Calculated properties

Q: What does RPBE//r2SCAN+rVV10 give for the reaction O-AsCl2* + H2O → O-AsCl(OH)* + HCl (co-reactant's ligand exchange; following O-H* + AsCl3 → O-AsCl2* + HCl; the grafted As is bonded to one O of the surface) on α-cristobalite SiO2(101) slab with 4.9 single Si–OH groups per square nanometer of surface (1.63 nm² surface cell) (remark: r2SCAN+rVV10 missed its lab check on barriers; a higher saddle may lie on the way)?
A: The activation barrier (from the adsorbed state) is 1.06 eV, the transition-state energy (relative to the separated reactants) is 0.65 eV, the reverse barrier (from the adsorbed products) is 0.51 eV and the overall barrier (largest rise from any state to a later one, desorption included) is 1.06 eV.